## cubic tungsten (W) [Im3̄m], free-standing 0.22 nm thick (110) film, thickness of 1 atomic plane
RPBE on rescaled r²SCAN geometries results
remark: this method missed its lab check on elements' work functions
workfunction ϕ: 5.15 eV

## cubic nickel monoaluminide (NiAl) [Pm3̄m], free-standing 1.07 nm thick (111) film, 13-atomic-layer slab with two Al-terminated surfaces
r2SCAN results
remark: this method missed its lab check on elements' work functions
workfunction ϕ: 4.20 eV

## bare Cu(110) following bromine adsorption, 11.2 × 10¹⁴ cm⁻² Br added, in-plane supercell area: 0.72 nm2
RPBE//r²SCAN+rVV10 results
remark: a rebuilt layer, which a real surface needn't reach; r2SCAN+rVV10 missed its lab check on level shifts
electronic work function: 5.67 eV
modification-induced work function change, ΔΦ: 1.37 eV

## bare Al(111) following iodine adsorption, 7.3 × 10¹⁴ cm⁻² I added, in-plane supercell area: 0.83 nm2
r²SCAN+rVV10 results
remark: a rebuilt layer, which a real surface needn't reach; this method missed its lab check on level shifts
electronic work function: 5.39 eV
modification-induced work function change, ΔΦ: 1.20 eV